[ωB97M-V/SMD//B3LYP-D4] aqueous cleavage of the Si-O bond of Si(OH)2F-OH by two HF, associative mechanism, 3 additional explicit waters, preformed etchant complex at 1 mol/L (remark: this method missed its lab check): Gibbs energy of the reactant complex relative to the separated reactants (25 °C) = 20.1 kJ/mol, Gibbs energy of the first transition state relative to the separated reactants (Si-F forms and 4 H transfers, 25 °C) = 44.7 kJ/mol, Gibbs energy of the intermediate relative to the separated reactants (adduct, 25 °C) = 13.3 kJ/mol, Gibbs energy of the second transition state relative to the separated reactants (Si-O breaks, 25 °C) = 23.6 kJ/mol, Gibbs energy of the product complex relative to the separated reactants (25 °C) = -8.4 kJ/mol
[LC-ωPBE-D3(BJ)/SMD//B3LYP-D4] Si-N bond-breaking reaction in wet etching of silicon nitride by aqueous F⁻ (cluster model Si(NH2)3-NH2), 1 M etchant, 6 more waters treated explicitly, associative channel (remark: this method missed its lab check): Gibbs energy of the reactant complex relative to the separated reactants (25 °C) = 7.5 kJ/mol, Gibbs energy of the first transition state relative to the separated reactants (Si-F forms, 25 °C) = 44.0 kJ/mol, Gibbs energy of the first intermediate relative to the separated reactants (adduct, 25 °C) = 34.2 kJ/mol, Gibbs energy of the second transition state relative to the separated reactants (H transfer, 25 °C) = 31.4 kJ/mol, Gibbs energy of the second intermediate relative to the separated reactants (adduct, 25 °C) = 15.9 kJ/mol, Gibbs energy of the third transition state relative to the separated reactants (Si-N breaks, 25 °C) = 38.5 kJ/mol
[ωB97M-V/SMD//B3LYP-D4] wet-etch reaction in which aqueous OH⁻ breaks the Si-Si bond of silicon modeled as a SiH2(SiH3)-SiH3 cluster, no extra explicit H2O, [etchant] = 1 M, associative mechanism (remark: this method missed its lab check; with so few waters the separated reactants lie too high, so the etchant seems too reactive): Gibbs energy of the reactant complex relative to the separated reactants (25 °C) = 14.8 kJ/mol, Gibbs energy of the first transition state relative to the separated reactants (Si-O forms, 25 °C) = 28.3 kJ/mol, Gibbs energy of the first intermediate relative to the separated reactants (adduct, 25 °C) = -21.3 kJ/mol, Gibbs energy of the second intermediate relative to the separated reactants (with the bond broken and a new group on the center, 25 °C) = -26.2 kJ/mol, Gibbs energy of the third transition state relative to the separated reactants (H transfer, 25 °C) = -14.3 kJ/mol, Gibbs energy of the product complex relative to the separated reactants (25 °C) = -93.1 kJ/mol
[ωB97M-V/SMD//B3LYP-D4] OH⁻-induced splitting of AlF2(H2O)-OAl(OH)2(H2O) (Al2O3 model cluster) at its Al–O bond under aqueous conditions, hydrolysis in 1 M etchant with 3 extra explicit solvent waters (remark: this method missed its lab check; includes the metal's uptake of water; the metal may hold too few waters; forms with a further bridge, which can be much lower, were left out): Gibbs energy of the reactant complex relative to the separated reactants (25 °C) = -65.0 kJ/mol
[LC-ωPBE-D3(BJ)/SMD//B3LYP-D4] B-O bond cleavage in B(OH)2-OSi(OH)3 (a borosilicate glass cluster model) by F⁻ in aqueous solution, 1 M etchant, 6 more waters treated explicitly, associative channel (remark: this method missed its lab check): Gibbs energy of the reactant complex relative to the separated reactants (25 °C) = 4.5 kJ/mol, Gibbs energy of the first transition state relative to the separated reactants (B-F forms, 25 °C) = 32.7 kJ/mol, Gibbs energy of the intermediate relative to the separated reactants (adduct, 25 °C) = -3.3 kJ/mol, Gibbs energy of the second transition state relative to the separated reactants (B-O breaks, 25 °C) = 55.7 kJ/mol, Gibbs energy of the product complex relative to the separated reactants (25 °C) = 1.0 kJ/mol
[PBE0-D3(BJ)/SMD//B3LYP-D4] reaction SiH2(SiH3)-SiH3 + H2O (Si-Si cleavage, aqueous, Si cluster model), 1 extra explicit H2O, pure water, direct path, no adduct (remark: this method missed its lab check): Gibbs energy of the reactant complex relative to the separated reactants (25 °C) = 18.8 kJ/mol, Gibbs energy of the transition state relative to the separated reactants (Si-O forms, Si-Si breaks and H transfer, 25 °C) = 156.1 kJ/mol, Gibbs energy of the product complex relative to the separated reactants (25 °C) = -25.0 kJ/mol
[LC-ωPBE-D3(BJ)/SMD//B3LYP-D4] Ge-Si bond oxidation in an aqueous medium with H2O2 as the oxidizing agent (SiGe represented by a GeH2(SiH3)-SiH3 cluster), extra explicit H2O: 2, etchant: 1 mol/L, reaction type: multistep oxidation (remark: this method missed its lab check): Gibbs energy of the reactant complex relative to the separated reactants (25 °C) = 26.4 kJ/mol, Gibbs energy of the intermediate relative to the separated reactants (with the bond whole, 25 °C) = 127.5 kJ/mol, Gibbs energy of the second transition state relative to the separated reactants (Ge-O forms, Ge-Si breaks, O-O breaks and H transfer, 25 °C) = 158.7 kJ/mol, Gibbs energy of the product complex relative to the separated reactants (25 °C) = -393.3 kJ/mol
[ωB97M-V/SMD//B3LYP-D4] In-As bond breaking by HF(aq) in InAs modeled as an In(OH)2(H2O)-AsH2 cluster, explicit solvation by 2 further H2O, 1 mol dm⁻³ etchant, mechanism in which the metal first coordinates the new ligand (remark: this method missed its lab check; includes the metal's uptake of water; the metal may hold too few waters): Gibbs energy of the reactant complex relative to the separated reactants (25 °C) = -17.5 kJ/mol, Gibbs energy of the first transition state relative to the separated reactants (In-F forms, 25 °C) = 4.2 kJ/mol, Gibbs energy of the first intermediate relative to the separated reactants (with the bond whole and a new group other than water on the metal, 25 °C) = -33.0 kJ/mol, Gibbs energy of the second transition state relative to the separated reactants (2 H transfers, 25 °C) = 69.6 kJ/mol, Gibbs energy of the second intermediate relative to the separated reactants (with the bond whole and a new group other than water on the metal, 25 °C) = 17.5 kJ/mol, Gibbs energy of the third transition state relative to the separated reactants (In-As breaks, 25 °C) = 22.8 kJ/mol
[ωB97M-V/SMD//B3LYP-D4] the aqueous cleavage of the Ga-P bond of Ga(OH)2(H2O)-PH2 (a cluster model of GaP) by H3PO4, 2 further explicit waters, etchant at 1 mol/L, a path on which the metal first binds the new group (remark: this method missed its lab check; includes the metal's uptake of water; the metal may hold too few waters): Gibbs energy of the reactant complex relative to the separated reactants (25 °C) = -23.8 kJ/mol, Gibbs energy of the first transition state relative to the separated reactants (Ga-O forms, 25 °C) = 4.5 kJ/mol, Gibbs energy of the first intermediate relative to the separated reactants (with the bond whole and a new group other than water on the metal, 25 °C) = -43.9 kJ/mol, Gibbs energy of the second transition state relative to the separated reactants (2 H transfers, 25 °C) = 22.8 kJ/mol, Gibbs energy of the second intermediate relative to the separated reactants (with the bond whole and a new group other than water on the metal, 25 °C) = -20.4 kJ/mol, Gibbs energy of the product complex relative to the separated reactants (25 °C) = -29.7 kJ/mol
[PBE0-D3(BJ)/SMD//B3LYP-D4] Si–H bond cleavage in SiH(SiH3)F-H (Si cluster model) by H2O in aqueous solution, extra explicit H2O: 3, medium: pure water, mechanism: associative (remark: this method missed its lab check): Gibbs energy of the reactant complex relative to the separated reactants (25 °C) = 18.5 kJ/mol, Gibbs energy of the intermediate relative to the separated reactants (adduct, 25 °C) = 58.7 kJ/mol, Gibbs energy of the second transition state relative to the separated reactants (Si-H breaks and H transfer, 25 °C) = 60.6 kJ/mol, Gibbs energy of the product complex relative to the separated reactants (25 °C) = -63.3 kJ/mol
[ωB97M-V/SMD//B3LYP-D4] Si-N bond breaking by 2 HF (aqueous, Si3N4 cluster model Si(NH2)(OH)2-N(SiH3)2), associative mechanism, 3 additional explicit waters, preformed etchant complex at 1 mol/L (remark: this method missed its lab check): Gibbs energy of the reactant complex relative to the separated reactants (25 °C) = -8.1 kJ/mol, Gibbs energy of the first transition state relative to the separated reactants (Si-F forms, 25 °C) = 9.8 kJ/mol, Gibbs energy of the first intermediate relative to the separated reactants (adduct, 25 °C) = -26.4 kJ/mol, Gibbs energy of the second transition state relative to the separated reactants (Si-F forms and H transfer, 25 °C) = 4.5 kJ/mol, Gibbs energy of the second intermediate relative to the separated reactants (adduct, 25 °C) = -12.8 kJ/mol, Gibbs energy of the third transition state relative to the separated reactants (2 H transfers, 25 °C) = -9.2 kJ/mol
[LC-ωPBE-D3(BJ)/SMD//B3LYP-D4] Si–O bond cleavage in SiF3-OTi(OH)3 (titanium silicate cluster model) by HF with H3O⁺ in aqueous solution, associative mechanism, 3 additional explicit waters, preformed etchant complex at 1 mol/L (remark: this method missed its lab check; includes the metal's uptake of water; the metal may hold too few waters; forms with a further bridge, which can be much lower, were left out): Gibbs energy of the reactant complex relative to the separated reactants (25 °C) = -4.4 kJ/mol, Gibbs energy of the first transition state relative to the separated reactants (Si-F forms and 2 H transfers, 25 °C) = 9.1 kJ/mol, Gibbs energy of the first intermediate relative to the separated reactants (adduct, 25 °C) = -27.3 kJ/mol, Gibbs energy of the second transition state relative to the separated reactants (Si-O forms, 25 °C) = -5.2 kJ/mol, Gibbs energy of the second intermediate relative to the separated reactants (adduct, 25 °C) = -29.3 kJ/mol, Gibbs energy of the third transition state relative to the separated reactants (Si-O breaks and H transfer, 25 °C) = 2.4 kJ/mol
[LC-ωPBE-D3(BJ)/SMD//B3LYP-D4] Si nitride Si-N scission by H3PO4 (Si(NH2)3-NH2 cluster, aqueous phase), no extra explicit H2O, [etchant] = 1 M, associative mechanism (remark: this method missed its lab check): Gibbs energy of the reactant complex relative to the separated reactants (25 °C) = -41.4 kJ/mol, Gibbs energy of the first transition state relative to the separated reactants (Si-O forms and H transfer, 25 °C) = -19.0 kJ/mol, Gibbs energy of the intermediate relative to the separated reactants (adduct, 25 °C) = -106.2 kJ/mol, Gibbs energy of the second transition state relative to the separated reactants (Si-N breaks, 25 °C) = -65.9 kJ/mol, Gibbs energy of the product complex relative to the separated reactants (25 °C) = -119.4 kJ/mol
[ωB97M-V/SMD//B3LYP-D4] the aqueous cleavage of the Si-O bond of SiF3-OSi(OH)3 (a cluster model of SiO2) by OH⁻, 1 further explicit water, etchant at 1 mol/L, associative path (remark: this method missed its lab check; with so few waters the separated reactants lie too high, so the etchant seems too reactive): Gibbs energy of the reactant complex relative to the separated reactants (25 °C) = -41.6 kJ/mol, Gibbs energy of the first transition state relative to the separated reactants (Si-O forms and H transfer, 25 °C) = -36.7 kJ/mol, Gibbs energy of the first intermediate relative to the separated reactants (adduct, 25 °C) = -115.1 kJ/mol, Gibbs energy of the second transition state relative to the separated reactants (Si-O forms, 25 °C) = -84.6 kJ/mol, Gibbs energy of the second intermediate relative to the separated reactants (adduct, 25 °C) = -84.8 kJ/mol, Gibbs energy of the third transition state relative to the separated reactants (Si-O breaks and H transfer, 25 °C) = -26.5 kJ/mol
[ωB97M-V/SMD//B3LYP-D4] aqueous oxidation of the Si-P bond of Si(OH)3-PH2 (a cluster model of phosphorus-doped silicon) by HO2⁻, extra explicit H2O: 3, etchant: 1 mol/L, reaction type: multistep oxidation (remark: this method missed its lab check): Gibbs energy of the reactant complex relative to the separated reactants (25 °C) = -19.2 kJ/mol, Gibbs energy of the first transition state relative to the separated reactants (Si-O forms, 25 °C) = 19.3 kJ/mol, Gibbs energy of the first intermediate relative to the separated reactants (adduct, 25 °C) = 1.6 kJ/mol, Gibbs energy of the second transition state relative to the separated reactants (Si-P breaks, 25 °C) = 14.2 kJ/mol, Gibbs energy of the second intermediate relative to the separated reactants (with the bond broken and a new group on the center, 25 °C) = -18.3 kJ/mol, Gibbs energy of the third transition state relative to the separated reactants (P-O forms and O-O breaks, 25 °C) = 31.6 kJ/mol
[ωB97M-V/SMD//B3LYP-D4] reaction Si(SiH3)F2-SiH3 + H2O (Si-Si cleavage, aqueous, Si cluster model), extra explicit H2O: 4, medium: pure water, mechanism: associative (remark: this method missed its lab check): Gibbs energy of the reactant complex relative to the separated reactants (25 °C) = 23.8 kJ/mol, Gibbs energy of the first transition state relative to the separated reactants (Si-O forms and H transfer, 25 °C) = 40.2 kJ/mol, Gibbs energy of the intermediate relative to the separated reactants (adduct, 25 °C) = 26.7 kJ/mol, Gibbs energy of the second transition state relative to the separated reactants (Si-Si breaks and H transfer, 25 °C) = 74.0 kJ/mol, Gibbs energy of the product complex relative to the separated reactants (25 °C) = -103.6 kJ/mol